DFT-PBE run on ZnHg2SeTe2 (I-4m2, #119) finished: lattice parameter a = 4.500 Å, unit-cell edge length c = 19.15 Å